crystal, space group, system, theory, remark, result
Ag1 In1 Se4 Zn2, I-42m, "-4.5% biaxial strain in the (001) plane, other dimensions held", HSE06, -, min. optical phonon freq. at Γ (imag. as negative) 33.70 cm-1
Ni3 Sn1, I4/mmm, -, PBEsol, -, min. optical phonon freq. at Γ (imag. as negative) 160.8 cm-1
Ag2 Al1 Na2, Immm, -, HSE06, -, min. optical phonon freq. at Γ (imag. as negative) 59.55 cm-1
BeZn3SeTeS2, Pmm2, -, PET-OMat-S (machine-learned potential), -, min. optical phonon freq. at Γ (imag. as negative) 55.63 cm-1
Ba2 In1 O4, I4/mmm, -, PBEsol, -, min. optical phonon freq. at Γ (imag. as negative) 75.61 cm-1
tetragonal perovskite monostrontium ruthenate, I4/mcm, -1% uniaxial strain along [001], MACE-MPA-0 (machine-learned potential), -, min. optical phonon freq. at Γ (imag. as negative) -71.24 cm-1
B2 CoFe, -, -2% biaxial strain in the (111) plane, HSE06, -, min. optical phonon freq. at Γ (imag. as negative) 272.0 cm-1
Ba2FeO3, Immm, -, r2SCAN, doubtful, min. optical phonon freq. at Γ (imag. as negative) -44.21 cm-1
Hf2 Ir1 Ti3, R-3m, -, SevenNet-0 (machine-learned potential), -, min. optical phonon freq. at Γ (imag. as negative) 22.51 cm-1
Au1 O4 Sr2, I4/mmm, -, HSE06, -, min. optical phonon freq. at Γ (imag. as negative) 73.76 cm-1
In4AlP3Sb2, Imm2, at 2 GPa, r2SCAN, -, min. optical phonon freq. at Γ (imag. as negative) 31.68 cm-1
As1 Mg4 P2 Rb1, P4/mmm, +3.6% uniaxial strain along [100], PBEsol+D3(BJ), -, min. optical phonon freq. at Γ (imag. as negative) 47.43 cm-1
AlB2-type NbB2, P6/mmm, +2.4% shear strain between [11-20] and [0001], r2SCAN, -, min. optical phonon freq. at Γ (imag. as negative) 415.1 cm-1
Ge2 Pd1 Zr1, P4/nmm, -, HSE06, -, min. optical phonon freq. at Γ (imag. as negative) 87.43 cm-1
GeSiO4, I41md, +1% uniaxial strain along [110], r2SCAN, -, min. optical phonon freq. at Γ (imag. as negative) 201.1 cm-1; mean κ_lat (T = 300 K) 31.62 W/mK; in-plane (⊥ c) lattice thermal conductivity at 300 K 27.79 W/mK; c-axis κ_lat at 300 K 39.27 W/mK; isotropic average of the lattice thermal conductivity tensor at 300 K in the absence of isotopic disorder 32.67 W/mK
PbSnTe2, R3m, -, r2SCAN, -, min. optical phonon freq. at Γ (imag. as negative) 39.46 cm-1
Ba1 F6 Mo1, R-3m, -, WC, -, min. optical phonon freq. at Γ (imag. as negative) -55.82 cm-1
Zr2Te, P63/mmc, -, r2SCAN, -, min. optical phonon freq. at Γ (imag. as negative) 70.37 cm-1
Ni2In-type MnCoGe, -, -3% uniaxial strain along [11-20], PBEsol, -, min. optical phonon freq. at Γ (imag. as negative) 96.47 cm-1
PNO2H6, C2/m, -, optB88-vdW, -, min. optical phonon freq. at Γ (imag. as negative) -726.0 cm-1
Ba2GaAl, R3m, -, PBEsol, -, min. optical phonon freq. at Γ (imag. as negative) 51.96 cm-1
MoSi, P213, -, vdW-DF-C09, -, min. optical phonon freq. at Γ (imag. as negative) 131.5 cm-1
Au1 Ni1 P2 Sr2, P-6m2, -, PET-OMat-S (machine-learned potential), -, min. optical phonon freq. at Γ (imag. as negative) 59.73 cm-1
K1 O2 Rb1 Zn1, I4mm, -, PBEsol, -, min. optical phonon freq. at Γ (imag. as negative) 68.48 cm-1; mean electronic dielectric constant ε_∞ 2.957; mean κ_lat (T = 300 K) 1.605 W/mK; in-plane (⊥ c) lattice thermal conductivity at 300 K 1.508 W/mK; c-axis κ_lat at 300 K 1.799 W/mK; isotropic average of the lattice thermal conductivity tensor at 300 K in the absence of isotopic disorder 1.610 W/mK
Hf4 Pd1 Zn1, Cmmm, -, HSE06, -, min. optical phonon freq. at Γ (imag. as negative) 54.24 cm-1
Pt1 S1 Si1, Pca2_1, at 10 GPa, PBEsol, -, min. optical phonon freq. at Γ (imag. as negative) 122.2 cm-1; mean electronic dielectric constant ε_∞ 14.44; long-wavelength refractive index n_∞ averaged over polarisation directions 3.800
S2 Se2 V1 W1, P-6m2, -, rVV10, -, min. optical phonon freq. at Γ (imag. as negative) 22.68 cm-1
C1 Ge3 Si2, P3m1, "+1% biaxial strain in the (10-10) plane, other dimensions held", GFN1-xTB (tight binding), -, min. optical phonon freq. at Γ (imag. as negative) 58.37 cm-1
oxygen, Cmme, -, BEEF-vdW, -, min. optical phonon freq. at Γ (imag. as negative) 90.54 cm-1
Cu1 Ge2 La1, R-3m, -, PET-OMat-S (machine-learned potential), -, min. optical phonon freq. at Γ (imag. as negative) 98.28 cm-1
Na2Sc2SeTe3, C2, on the lattice of Na2Ga2SeTe3, PBEsol, -, min. optical phonon freq. at Γ (imag. as negative) 24.09 cm-1; mean electronic dielectric constant ε_∞ 6.136; long-wavelength refractive index n_∞ averaged over polarisation directions 2.477
Cu1 O1 S1 Y1, P4/nmm, at 5 GPa, PET-OMat-S (machine-learned potential), -, min. optical phonon freq. at Γ (imag. as negative) 72.35 cm-1